Ca₄ZnAl₂Si₃Te₂ (P6₃/mmc, hexagonal), temperature: 300 by r²SCAN (remark: without scattering by electrons; metallic, and in good metals electrons carry most of the heat; the lattice part leaves out scattering by electrons, so may be too high) → lattice thermal conductivity along the most conductive direction at room temperature (BTE, r2SCAN) 5.66 W/(m K), lattice contribution to the thermal conductivity at room temperature (directional average, single isotope per element, r2SCAN + BTE) 4.81 W/(m K), a-axis lattice thermal conductivity at room temperature (r2SCAN, phonon BTE) 5.66 W/(m K), phonon thermal conductivity along b at room temperature from r²SCAN Boltzmann transport calculations 5.66 W/(m K), c-axis lattice thermal conductivity at room temperature from the Boltzmann transport equation with r2SCAN 2.61 W/(m K)
AgBiS₂ (P3₁21, trigonal) by HSE → computed lowest direct bandgap 1.91 eV, computed band gap in the presence of spin-orbit coupling 1.03 eV [expt.: AgBiS2 (phase not stated): band gap 0.9 eV (reflectivity)]
Zn(C₂H₃O₂)₂·2H₂O (C2/c, monoclinic), gap: G0W0 by the Bethe-Salpeter equation (on r2SCAN's bands) → BSE-calculated electron–hole binding energy of the lowest-lying spin-singlet exciton 3.315 eV, E(first bright exciton) − E(S1) 1760 meV, E(first non-dark singlet) − E(S1) 16 meV, total oscillator strength of the first bright excitonic transition 0.32 per nm³, first bright exciton's oscillator strength in its most strongly absorbed polarisation 1.0 per nm³, E(S1) − E(T1) 376.0 meV
Sr₃Pd (Pnma, orthorhombic) by r²SCAN → crystal density 3.89 g/cc, E_coh per atom 2.72 eV atom⁻¹
Ti₅N₂ (C2/c, monoclinic) by r²SCAN → E_form -1.22 eV atom⁻¹
Gd2Si2O7 (Fd-3m) by r²SCAN → crystal density 7.00 g/cc, ΔE vs. competing phases 199 meV atom⁻¹, E_coh per atom 6.63 eV atom⁻¹ [expt.: Gd2Si2O7 (type E (orthorhombic), Pna21): density 5.38 g/cm³ (powder, 293 K, pycnometer)]
Cu₃Hg₂Ga₃Si₄Te₁₆ (P4̄, tetragonal) by HSE → computed lowest direct bandgap 1.50 eV, crystal density 5.64 g/cc, ΔE vs. competing phases 29 meV atom⁻¹
hexagonal ZnIn2S4 (P-3m1) by HSE06 with spin-orbit coupling where it matters, averaged at 300 K → average hole effective mass (HSE06) 3.39 m_e